Calculated properties

bare θ-TaN(0001), ending in Ta, surface Ta atom (bonded to 3 N, and to O and 2 C of the adsorbate; 0.1 Å above the adsorbate-free surface's top heavy atom) beside reacted Mo(CO)6 (split into C5MoO5 (on Ta) and CO (on Ta)), 1.12 nm⁻² coverage by RPBE ΔSCF on r2SCAN+rVV10 geometries (remark: its lab check passed, but had no case like this; the surface is metastable, as it has a lower form; other products may be lower) -> core-level Ta 4f7/2 binding-energy shift (relative to the substrate's own line) 0.08 eV